1. hexagonal LaNiZn (P-62m), (10-10) facet, 6.2 Å thick film: DFT (PBEsol) workfunction 2.8 eV
2. NbWS4 (Pm), sheet, 1 layer: DFT (r2SCAN) workfunction 6.0 eV
3. Sb₄Se₃Te₃, Se-site Bi (BiSe) (site 3 of 3) in a sheet, 1 of 6 replaced: DFT-LDA (remark: doubtful) workfunction 5.2 eV
4. BaMn₂P₂, (101) film, ~7 Å thick: RPBE workfunction 3.7 eV
5. orthorhombic W₂MoSi₆ (C222), (001) facet, 13.3 Å thick film: DFT (PBEsol) workfunction 4.4 eV
6. rhombohedral WTi₃C₄ (R-3m), (11-20) facet, 6.1 Å thick film: DFT (PBEsol) workfunction 4.0 eV
7. orthorhombic CrAs (Pnma), (010) facet, 7.2 Å thick film: DFT-LDA workfunction 4.8 eV
8. anti-CdI2-type Ag₂O, (10-11) facet, 12.1 Å thick film: DFT (PBEsol) workfunction 5.4 eV
9. hexagonal Ni₂AsBi (P-6m2), (11-20) facet, 7.6 Å thick film: DFT (PBEsol) workfunction 4.6 eV
10. SrGe₂, (11-20) film, approx. thickness 8 Å, Ca instead of the outermost Sr: DFT (PBE) workfunction 4.0 eV
11. TiNiGe (Pnma), (100) surface, 6.2 Å film: DFT (PBE) workfunction 2.6 eV
12. rhombohedral HfZrCN (R3m), (11-20) facet, 4.9 Å thick film: DFT (PBE) workfunction 3.3 eV